{"compound": "AgRh5Se8", "space_group": "F-43m", "system": "Te substituting for Se (next to 4 Rh), 12.5% Te", "method": "WC", "mean density of states in a window of roughly ±0.4 eV centred on E_F [states/eV per atom]": 0.530}
{"compound": "MgIr4", "space_group": "I4/m", "system": "(110) surface, 4.3 Å film", "method": "r²SCAN+rVV10", "surface energy σ [J m-2]": 3.1}
{"compound": "NaBa2Ni3O6", "space_group": "Fmmm, orthorhombic", "system": "neutral missing barium atom (v_Ba) (8-fold site), cell size N_atoms = 24", "method": "HSE06 hybrid DFT", "total magnetization of the cell [μB]": 4}
{"compound": "ZnWO4", "space_group": "P2/c, monoclinic", "system": "substitutional scandium on the zinc site (Sc_Zn), 1 out of 4", "method": "r2SCAN meta-GGA", "total magnetization of the cell [μB]": 1, "largest atomic spin magnetic moment [μB]": 0.199}
{"compound": "La5RuSe4(110) slab", "space_group": "I4/m, tetragonal", "system": "13.4 Å thick layer", "method": "rMS-RPBEl", "mean density of states in a window of roughly ±0.2 eV centred on E_F [states/eV per atom]": 0.594}
{"compound": "MgGeSn2O6", "space_group": "R3, rhombohedral", "system": "substitutional gallium on the tin site (Ga_Sn) (site 2 of 2), 1 out of 8", "method": "r²SCAN0", "computed energy separation between the highest filled and lowest empty states [eV]": 2.356, "total magnetization of the cell [μB]": 1, "largest atomic spin magnetic moment [μB]": 0.338}
{"compound": "TiNbMo", "space_group": "P3m1, trigonal", "system": "substitutional tungsten on the molybdenum site (W_Mo), 1 out of 9", "method": "r2SCAN meta-GGA", "ΔE_sub [eV]": 0.2}
{"compound": "TlCr5S8", "space_group": "C2/m, monoclinic", "system": "neutral missing chromium atom (v_Cr) (site 1 of 3), 28 atoms per supercell, pure elements as reference", "method": "DFT-LDA", "remark": "not the ground state; doubtful: it includes the strain energy of another functional's geometry", "defect formation energy [eV]": 2.8}
{"compound": "Ti2VSi2", "space_group": "P4/mbm, tetragonal", "system": "substitutional germanium on the silicon site (Ge_Si), 1 out of 12", "method": "DFT (PBEsol)", "ΔE_sub [eV]": 0.4}
{"compound": "Sr2AgBi(110) slab", "space_group": "Fm-3m, cubic", "system": "5.6 Å thick layer", "method": "optB86b-vdW", "E_vac − E_F [eV]": 3.1}
{"compound": "HfTiSe3Te", "space_group": "P3m1, trigonal", "system": "substitutional antimony on the tellurium site (Sb_Te), 1 out of 4", "method": "HSE06+D3(BJ)", "mean density of states in a window of roughly ±0.4 eV centred on E_F [states/eV per atom]": 0.258}
{"compound": "FePt4Ni3", "space_group": "I4/mmm, tetragonal", "method": "r2SCAN meta-GGA", "mean density of states in a window of roughly ±0.4 eV centred on E_F [states/eV per atom]": 0.820, "spin polarization near the Fermi level [%]": -59.73, "largest atomic spin magnetic moment [μB]": 3.449}